DFT results

| Compound | Symmetry | System | Theory | Bulk modulus [GPa] |
|---|---|---|---|---|
| CaIr2C2 | Fddd | - | MACE-MPA-0 (machine-learned potential) | 160 |
| Cs4AuAgAs2 | C2/m | - | PBEsol | 18 |
| CaIrGaAl | R3m | - | PET-OMAD-S (machine-learned potential) | 63 |
| MgYAu2Zn2 | P-3m1 | - | PET-OMat-S (machine-learned potential) | 78 |
| rubidium orthoarsenate | P63 | - | r²SCAN | 8 |
| TaMoSi2P2 | P4mm | - | PBEsol | 196 |
| CaMg2AsP | P3m1 | (1+1) SL | PET-MAD-S 1.6 (machine-learned potential) | 54 |
| BaPt2Ni | R-3m | - | MACE-MPA-0 (machine-learned potential) | 75 |
| La2RhCuC | P4/mmm | - | HSE06 | 94 |
| Ca2AlSi | Amm2 | - | PBEsol | 47 |
| TlNaCu2Se2 | P-3m1 | - | PET-OMat-S (machine-learned potential) | 41 |
| SrAgO2 | P4/mmm | - | PBEsol | 106 |